Computed values

HfZrO4 (space group P21), W on Zr's site, an ordered alloy by DFT (r2SCAN) (remark: the spin is unsure) -> m<sub>loc</sub>(W), q = +1, PAW-sphere projection 0.84 Bohr magnetons, m<sub>loc</sub>(W), q = 0, PAW-sphere projection 1.66 Bohr magnetons, m<sub>loc</sub>(W), q = -2, PAW-sphere projection 1.63 Bohr magnetons, m<sub>loc</sub>(W), q = -3, PAW-sphere projection 0.86 Bohr magnetons
gaseous SiH3(NH2), name: aminosilane by ωB97X-D3(BJ) -> net Hirshfeld charge on the Si atom 0.34 e, Hirshfeld charge per terminal H on the central Si atom -0.08 e, net charge on the amido ligand from Hirshfeld population analysis -0.09 e
pristine m-HfO<sub>2</sub>(-111), ordered monolayer of the amine C12H27N (R-NH2 → RNH2*, R = dodecyl), coverage 2.29 molecules nm⁻², 1 per surface cell by rev-vdW-DF2 (remark: this kind of calculation missed its lab check) -> adlayer thickness from the outermost atom of the uncoated surface to that of the adsorbates, disregarding hydrogen 7.2 angstrom
an adlayer of C6H6 on Ru(10-11), 0.93 nm² cell by optB88-vdW//rev-vdW-DF2 (remark: not checked against measurements) -> average E<sub>ads</sub> at 1.1 adsorbates/nm², negative for exothermic adsorption -2.39 eV, average E<sub>ads</sub> at 2.2 adsorbates/nm², negative for exothermic adsorption -2.11 eV, average E<sub>ads</sub> at 3.2 adsorbates/nm², negative for exothermic adsorption -1.65 eV